DFT results

When H interstitial in low-density amorphous InGaZnO4 (5.24 g/cm³) (charge -1, hydroxyl O bonded to In at 2.18, 2.38 and 2.42 Å, next O at 2.25 Å from H) is calculated with DFT (r2SCAN) (remark: a learned potential made the glass; this method's wavenumbers just missed their lab check), the harmonic O-H stretching frequency is 3673 1/cm, the length of the O–H bond is 0.969 Å and the net Bader charge of H is 0.57 e.